Computed values

r²SCAN gives Al3CuNiCo (space group No. 38) ([100], [001] shear strain component = +1.5%) a DOS near EF (about ±0.2 eV) of 0.404 states/eV per atom, an energy difference ΔE with respect to the unstrained lattice of 1.086 meV atom⁻¹ and a σ_shear of 1.959 GPa.
HSE06@PBE gives GeSi5 (space group No. 156) ((0001)-plane biaxial strain: +2.25%) a calculated bandgap of 0.95 eV.
PBE+D4 predicts that ordered Rb0.5Na0.5BiO2 (space group No. 5) (remark: doubtful: it relaxed to a cell whose proportions differ from the given one's by over 8%) has a cell volume per atom of 19.7 Å3/atom.
r²SCAN predicts that Fe2SiP (space group No. 26) (NSP calculation) has a DOS near EF (about ±0.2 eV) of 0.511 states/eV per atom.
GGA-PBE gives Ni2V (space group No. 139) (remark: without LO-TO splitting) a highest-frequency Γ mode without LO–TO splitting of 266 1/cm.
PBE+D3(BJ) predicts that Cd3SSeTe (space group No. 9) (remark: doubtful) has an orientationally averaged effective hole mass (harmonic average) of 0.196 m_0.
GGA-PBE gives LiNa2ClBr2 (space group No. 156) an orientationally averaged effective hole mass (harmonic average) of 1.103 m_0.
MACE-MPA-0+D3(BJ) (machine-learned potential) predicts that SrSnO3 (space group Imma) (+1.5% biaxial strain in the (001) plane, other dimensions held) has an energy difference ΔE with respect to the unstrained lattice of 5.971 meV atom⁻¹ and a mean biaxial stress (tension positive) of 4.556 GPa.
optB88-vdW gives β-silicon nitride (under 6 GPa pressure) an orientationally averaged effective hole mass (harmonic average) of 1.006 m_0.
SevenNet-l3i5 (machine-learned potential) predicts that Au2Se3 (space group Fdd2) has a softest optical mode frequency at q = 0 (negative if unstable) of 38.03 1/cm.
PBE+D3(BJ) gives SbGaSe2Te (space group Cm) (remark: doubtful) a DOS near EF (about ±0.2 eV) of 0.184 states/eV per atom.
GGA-PBEsol gives ordered Sc0.4In0.2Al0.4N (space group No. 160) (ordered, space group R3m, 12% unlike pairs) a cell volume per atom of 10.3 Å3/atom.
LDA predicts that ordered Sn0.5Ge0.5Se2 (space group No. 10) ((100)-plane biaxial strain: -3%) has a mean biaxial stress (tension positive) of -3.896 GPa.
GGA-PBE predicts that ordered Ge2.5Si0.5N4 (space group No. 166) ((11-20)-plane biaxial strain: +0.75%) has an orientationally averaged effective hole mass (harmonic average) of 0.788 m_0, an energy difference ΔE with respect to the unstrained lattice of 1.632 meV atom⁻¹ and a mean biaxial stress (tension positive) of 4.073 GPa.
r²SCAN gives MnPdSr3O6 (space group No. 167) a magnetic moment of 0.00 μB/atom.
GGA-PBEsol gives ordered Cd0.5Zn0.5S0.75Se0.25 (space group No. 160) a me* of 0.10 m_0.
GGA-PBEsol gives ordered SnS0.125Te0.875 (space group No. 47) (-3% (100) biaxial strain, out-of-plane dimension fixed) an average nearest-neighbour interatomic distance of 2.977 Å, a shortest bond length from Sn to its first coordination sphere of 2.854 Å and a longest center-to-vertex distance in the Sn coordination polyhedron of 3.183 Å.
GGA-PBE predicts that Sn4Ge7Si (space group No. 156) (+1.6% (0001) biaxial strain, out-of-plane dimension fixed) has a DOS near EF (about ±0.4 eV) of 0.128 states/eV per atom.
LDA predicts that cristobalite-like germanium diselenide (space group No. 122) (under uniaxial strain of -2.4% in the [100] direction, other dimensions fixed) (remark: doubtful: it includes the strain energy of another functional's geometry) has an energy difference ΔE with respect to the unstrained lattice of -3.443 meV atom⁻¹.
PET-MAD-S 1.6 (machine-learned potential) gives In6Se7 (space group P21/m) (remark: without LO-TO splitting) a highest-frequency Γ mode without LO–TO splitting of 222 1/cm.
PET-MAD-S 1.6 (machine-learned potential) gives BiP3 (space group No. 166) (under 2 GPa pressure) a cell volume per atom of 22.6 Å3/atom.
PET-OMat-S (machine-learned potential) predicts that PtAl2 (space group P-3m1) has a softest optical mode frequency at q = 0 (negative if unstable) of 113.2 1/cm.
LDA gives NiRuSi4 (space group No. 123) a softest optical mode frequency at q = 0 (negative if unstable) of 132.1 1/cm.
PET-OMAD-S (machine-learned potential) gives MoZrN2 (space group No. 164) ((0001)-plane biaxial strain: -4.5%) an energy difference ΔE with respect to the unstrained lattice of 78.68 meV atom⁻¹ and a mean biaxial stress (tension positive) of -29.54 GPa.